Computed values

Task: estimate the PBEsol result for Ti$_{2}$SiO$_{6}$ (C2).
Answer: formation energy per atom -3.0 eV per atom

Task: estimate the PBEsol+D3(BJ)-ATM result for tetradymite-type Sb2SeTe2 (R-3m) (at 4 GPa).
Answer: wavenumber of the lowest-lying optical phonon at the Brillouin zone centre (negative if imaginary) 61.42 cm⁻¹

Q: What does r2SCAN+D3(BJ)-ATM give for CdHgMgS$_{3}$ (Imm2)?
A: The hole effective mass (harmonic mean over directions) is 0.416 mₑ.

Task: estimate the LC-ωPBE result for Rb4H2O2BrCl (Pm).
Answer: calculated smallest direct gap 10.50 eV

Task: estimate the PET-OMAD-S (machine-learned potential) result for TlInS (Cmcm) (-1.6% biaxial strain in the (001) plane).
Answer: volume 26 Å³/atom

Q: What does PBEsol give for AcRhH6 (R-3m) (-1% biaxial strain in the (0001) plane)?
A: The volume is 10 Å³/atom.

Task: estimate the PET-OMat-S (machine-learned potential) result for Ni$_{2}$LaSrN$_{2}$ (P$\bar{4}$m2).
Answer: volume 17 Å³/atom

Task: estimate the PET-OMat-S (machine-learned potential) result for HgCd3O4 (Pmmm).
Answer: highest Γ-point phonon frequency of the simulation cell 394.6 cm⁻¹

Task: estimate the HSE06 result for NiSi$_{2}$ (Pnnm).
Answer: formation energy per atom -0.2 eV per atom
As measured, NiSi2 (Fm-3m) has a formation enthalpy of -86.5 kJ/mol (298 K).

Q: What does HSE06 give for Ba$_{8}$P$_{4}$SO (C2/m)?
A: The average nearest-neighbor distance around O (CN = 6) is 2.757 Å and the average nearest-neighbor distance around S (CN = 6) is 2.996 Å.

Task: estimate the HSE06 result for HInS$_{2}$ (R3m).
Answer: calculated density 3.514 g/cc, nearest-neighbor distance averaged over all atoms 1.920 Å, a-axis lattice constant 3.889 Å and c lattice constant 19.47 Å

Q: What does HSE06 give for TlK$_{2}$PBr$_{6}$ (R$\bar{3}$)?
A: The calculated electronic band gap is 2.0 eV.